tetragonal Bi$_{2}$O$_{2}$Se (bismuth oxyselenide) [I4/mmm], (1 0 1) slab, 11.2 Å film / PBE / ionization energy: 4.56 eV; vs experiment: Bi2O2Se (I4/mmm): ionisation energy = 5.1 eV (n-type, valence band level)
rhombohedral AsGaInN [R3m], (11$\bar{2}$0) slab, 5.4 Å film / r2SCAN / ionization energy: 4.89 eV
SrS (strontium sulfide), (001) surface slab, about 9 Å thick, with Ba for the outermost Sr / HSE06 / ionization energy: 4.13 eV
1T-tin disulfide, two-dimensional (2D) nanosheet, 4 layers / optB88-vdW / ionization energy: 6.70 eV; vs experiment: SnS2 (P-3m1): ionisation energy = 6.44 eV (single crystal, 300 K, slight surface contamination, possible band bending, XPS)